{"formula": "anti-NiAs-type RhB", "xc": "LDA", "depth of absorption at 30.4 nm by TDDFT [nm]": 12.8, "depth of absorption at 58.4 nm by TDDFT [nm]": 6.0, "reflectance at 30.4 nm by TDDFT [%]": 1.97, "reflectance at 58.4 nm by TDDFT [%]": 20.6}
{"formula": "EuGdAlO4", "sg": "I4mm", "xc": "LDA", "depth of absorption at 30.4 nm by TDDFT [nm]": 13.8, "depth of absorption at 58.4 nm by TDDFT [nm]": 8.8, "reflectance at 30.4 nm by TDDFT [%]": 2.78, "reflectance at 58.4 nm by TDDFT [%]": 6.6}
{"formula": "UBeB12", "sg": "F-43m", "xc": "r2SCAN", "depth of absorption at 30.4 nm by TDDFT [nm]": 31.3, "depth of absorption at 58.4 nm by TDDFT [nm]": 6.8, "reflectance at 30.4 nm by TDDFT [%]": 1.96, "reflectance at 58.4 nm by TDDFT [%]": 33.0}
{"formula": "hexagonal Li₃P", "sg": "P6/mmm", "xc": "LDA", "depth of absorption at 30.4 nm by TDDFT [nm]": 844.8, "depth of absorption at 58.4 nm by TDDFT [nm]": 93.1, "reflectance at 30.4 nm by TDDFT [%]": 0.02, "reflectance at 58.4 nm by TDDFT [%]": 1.1, "depth of absorption at 30.4 nm over that at 58.4 nm": 9.1}
{"formula": "LiPS2", "sg": "Cc", "xc": "LDA", "depth of absorption at 30.4 nm by TDDFT [nm]": 383.0, "depth of absorption at 58.4 nm by TDDFT [nm]": 21.3, "reflectance at 30.4 nm by TDDFT [%]": 0.21, "reflectance at 58.4 nm by TDDFT [%]": 9.7, "depth of absorption at 30.4 nm over that at 58.4 nm": 18.0}
{"formula": "CsLiS", "sg": "P4/nmm", "xc": "LDA", "depth of absorption at 30.4 nm by TDDFT [nm]": 154.5, "depth of absorption at 58.4 nm by TDDFT [nm]": 13.8, "reflectance at 30.4 nm by TDDFT [%]": 0.29, "reflectance at 58.4 nm by TDDFT [%]": 7.2, "depth of absorption at 30.4 nm over that at 58.4 nm": 11.2}
{"formula": "hexagonal LiCl", "sg": "P6₃/mmc", "xc": "LDA", "depth of absorption at 30.4 nm by TDDFT [nm]": 400.6, "depth of absorption at 58.4 nm by TDDFT [nm]": 12.3, "reflectance at 30.4 nm by TDDFT [%]": 0.25, "reflectance at 58.4 nm by TDDFT [%]": 7.8, "depth of absorption at 30.4 nm over that at 58.4 nm": 32.6}
{"formula": "Co8S9Cl60", "sg": "P2", "xc": "r2SCAN", "depth of absorption at 30.4 nm by TDDFT [nm]": 153.9, "depth of absorption at 58.4 nm by TDDFT [nm]": 9.2, "reflectance at 30.4 nm by TDDFT [%]": 0.38, "reflectance at 58.4 nm by TDDFT [%]": 11.3, "depth of absorption at 30.4 nm over that at 58.4 nm": 16.8}
{"formula": "rhombohedral PtB₂", "sg": "R3̄m", "xc": "LDA", "depth of absorption at 30.4 nm by TDDFT [nm]": 15.0, "depth of absorption at 58.4 nm by TDDFT [nm]": 6.1, "reflectance at 30.4 nm by TDDFT [%]": 1.8, "reflectance at 58.4 nm by TDDFT [%]": 26.6}
{"formula": "RbAlW2O8", "sg": "P-3m1", "xc": "r2SCAN", "depth of absorption at 30.4 nm by TDDFT [nm]": 26.4, "depth of absorption at 58.4 nm by TDDFT [nm]": 8.6, "reflectance at 30.4 nm by TDDFT [%]": 0.47, "reflectance at 58.4 nm by TDDFT [%]": 7.3}
{"formula": "cubic Os₂PtBe", "sg": "F4̄3m", "xc": "r2SCAN", "depth of absorption at 30.4 nm by TDDFT [nm]": 16.8, "depth of absorption at 58.4 nm by TDDFT [nm]": 5.4, "reflectance at 30.4 nm by TDDFT [%]": 1.73, "reflectance at 58.4 nm by TDDFT [%]": 21.1}
{"formula": "BPS4", "sg": "I222", "xc": "LDA", "depth of absorption at 30.4 nm by TDDFT [nm]": 235.6, "depth of absorption at 58.4 nm by TDDFT [nm]": 15.1, "reflectance at 30.4 nm by TDDFT [%]": 0.27, "reflectance at 58.4 nm by TDDFT [%]": 11.6, "depth of absorption at 30.4 nm over that at 58.4 nm": 15.6}
{"formula": "triclinic Al₃BS₆", "sg": "P1", "xc": "LDA", "depth of absorption at 30.4 nm by TDDFT [nm]": 275.1, "depth of absorption at 58.4 nm by TDDFT [nm]": 19.6, "reflectance at 30.4 nm by TDDFT [%]": 0.27, "reflectance at 58.4 nm by TDDFT [%]": 11.1, "depth of absorption at 30.4 nm over that at 58.4 nm": 14.1}
{"formula": "cubic Ra₂NiCl₆", "sg": "Fm3̄m", "xc": "LDA", "depth of absorption at 30.4 nm by TDDFT [nm]": 88.7, "depth of absorption at 58.4 nm by TDDFT [nm]": 7.1, "reflectance at 30.4 nm by TDDFT [%]": 0.43, "reflectance at 58.4 nm by TDDFT [%]": 21.2, "depth of absorption at 30.4 nm over that at 58.4 nm": 12.4}
{"formula": "Ba2EuS7", "sg": "C2", "xc": "LDA", "depth of absorption at 30.4 nm by TDDFT [nm]": 68.4, "depth of absorption at 58.4 nm by TDDFT [nm]": 9.9, "reflectance at 30.4 nm by TDDFT [%]": 0.50, "reflectance at 58.4 nm by TDDFT [%]": 11.1, "depth of absorption at 30.4 nm over that at 58.4 nm": 6.9}
{"formula": "tetragonal ThRh₂B₂C", "sg": "I4/mmm", "xc": "LDA", "depth of absorption at 30.4 nm by TDDFT [nm]": 19.2, "depth of absorption at 58.4 nm by TDDFT [nm]": 6.2, "reflectance at 30.4 nm by TDDFT [%]": 1.85, "reflectance at 58.4 nm by TDDFT [%]": 16.6}
{"formula": "rhombohedral KHf₄CN₄", "sg": "R3̄m", "xc": "LDA", "depth of absorption at 30.4 nm by TDDFT [nm]": 9.0, "depth of absorption at 58.4 nm by TDDFT [nm]": 9.4, "reflectance at 30.4 nm by TDDFT [%]": 1.9, "reflectance at 58.4 nm by TDDFT [%]": 10.7}
{"formula": "tetragonal CsHS", "sg": "P4/nmm", "xc": "LDA", "depth of absorption at 30.4 nm by TDDFT [nm]": 130.4, "depth of absorption at 58.4 nm by TDDFT [nm]": 13.6, "reflectance at 30.4 nm by TDDFT [%]": 0.30, "reflectance at 58.4 nm by TDDFT [%]": 8.6, "depth of absorption at 30.4 nm over that at 58.4 nm": 9.6}
{"formula": "rhombohedral LiAlS₂", "sg": "R3̄m", "xc": "LDA", "depth of absorption at 30.4 nm by TDDFT [nm]": 394.7, "depth of absorption at 58.4 nm by TDDFT [nm]": 18.6, "reflectance at 30.4 nm by TDDFT [%]": 0.25, "reflectance at 58.4 nm by TDDFT [%]": 12.5, "depth of absorption at 30.4 nm over that at 58.4 nm": 21.2}
{"formula": "hexagonal KCaPt₆B₂", "sg": "P6/mmm", "xc": "LDA", "depth of absorption at 30.4 nm by TDDFT [nm]": 12.6, "depth of absorption at 58.4 nm by TDDFT [nm]": 5.8, "reflectance at 30.4 nm by TDDFT [%]": 2.15, "reflectance at 58.4 nm by TDDFT [%]": 14.6}
{"formula": "cubic TaTc₂Si", "sg": "Fm3̄m", "xc": "LDA", "depth of absorption at 30.4 nm by TDDFT [nm]": 8.6, "depth of absorption at 58.4 nm by TDDFT [nm]": 6.8, "reflectance at 30.4 nm by TDDFT [%]": 1.9, "reflectance at 58.4 nm by TDDFT [%]": 34.4}
{"formula": "VCr2AlC2", "sg": "P63/mmc", "xc": "LDA", "depth of absorption at 30.4 nm by TDDFT [nm]": 28.2, "depth of absorption at 58.4 nm by TDDFT [nm]": 8.5, "reflectance at 30.4 nm by TDDFT [%]": 0.33, "reflectance at 58.4 nm by TDDFT [%]": 16.9}
{"formula": "orthorhombic MoTc₃Al₂B₄", "sg": "Amm2", "xc": "LDA", "depth of absorption at 30.4 nm by TDDFT [nm]": 15.9, "depth of absorption at 58.4 nm by TDDFT [nm]": 6.8, "reflectance at 30.4 nm by TDDFT [%]": 0.66, "reflectance at 58.4 nm by TDDFT [%]": 36.1}
{"formula": "hexagonal AcAlS₃", "sg": "P6₃/mmc", "xc": "r2SCAN", "depth of absorption at 30.4 nm by TDDFT [nm]": 130.1, "depth of absorption at 58.4 nm by TDDFT [nm]": 8.4, "reflectance at 30.4 nm by TDDFT [%]": 0.45, "reflectance at 58.4 nm by TDDFT [%]": 12.6, "depth of absorption at 30.4 nm over that at 58.4 nm": 15.5}
{"formula": "monoclinic LiBeCl₃", "sg": "C2/m", "xc": "LDA", "depth of absorption at 30.4 nm by TDDFT [nm]": 350.9, "depth of absorption at 58.4 nm by TDDFT [nm]": 11.1, "reflectance at 30.4 nm by TDDFT [%]": 0.33, "reflectance at 58.4 nm by TDDFT [%]": 8.6, "depth of absorption at 30.4 nm over that at 58.4 nm": 31.7}
{"formula": "monoclinic K₂BeSiS₄", "sg": "C2", "xc": "LDA", "depth of absorption at 30.4 nm by TDDFT [nm]": 94.8, "depth of absorption at 58.4 nm by TDDFT [nm]": 17.2, "reflectance at 30.4 nm by TDDFT [%]": 0.39, "reflectance at 58.4 nm by TDDFT [%]": 4.0, "depth of absorption at 30.4 nm over that at 58.4 nm": 5.5}
{"formula": "tetragonal Mo₂B", "sg": "I4/m", "xc": "LDA", "depth of absorption at 30.4 nm by TDDFT [nm]": 5.9, "depth of absorption at 58.4 nm by TDDFT [nm]": 5.7, "reflectance at 30.4 nm by TDDFT [%]": 4.01, "reflectance at 58.4 nm by TDDFT [%]": 40.7}
{"formula": "hexagonal LaCl₃", "xc": "LDA", "depth of absorption at 30.4 nm by TDDFT [nm]": 74.2, "depth of absorption at 58.4 nm by TDDFT [nm]": 9.1, "reflectance at 30.4 nm by TDDFT [%]": 0.67, "reflectance at 58.4 nm by TDDFT [%]": 6.9, "depth of absorption at 30.4 nm over that at 58.4 nm": 8.2}
{"formula": "tetragonal Re₂BeAlSi₂", "sg": "P4mm", "xc": "LDA", "depth of absorption at 30.4 nm by TDDFT [nm]": 46.7, "depth of absorption at 58.4 nm by TDDFT [nm]": 13.0, "reflectance at 30.4 nm by TDDFT [%]": 0.26, "reflectance at 58.4 nm by TDDFT [%]": 35.3}
{"formula": "rhombohedral RePtB", "sg": "R3̄m", "xc": "LDA", "depth of absorption at 30.4 nm by TDDFT [nm]": 16.4, "depth of absorption at 58.4 nm by TDDFT [nm]": 4.4, "reflectance at 30.4 nm by TDDFT [%]": 1.1, "reflectance at 58.4 nm by TDDFT [%]": 35.6}
{"formula": "rhombohedral Li₃AlBr₆", "sg": "R3", "xc": "LDA", "depth of absorption at 30.4 nm by TDDFT [nm]": 132.3, "depth of absorption at 58.4 nm by TDDFT [nm]": 16.1, "reflectance at 30.4 nm by TDDFT [%]": 0.34, "reflectance at 58.4 nm by TDDFT [%]": 6.4, "depth of absorption at 30.4 nm over that at 58.4 nm": 8.2}
{"formula": "trigonal B₅C₂N₅", "sg": "P3m1", "xc": "LDA", "depth of absorption at 30.4 nm by TDDFT [nm]": 27.0, "depth of absorption at 58.4 nm by TDDFT [nm]": 4.6, "reflectance at 30.4 nm by TDDFT [%]": 3.29, "reflectance at 58.4 nm by TDDFT [%]": 33.0}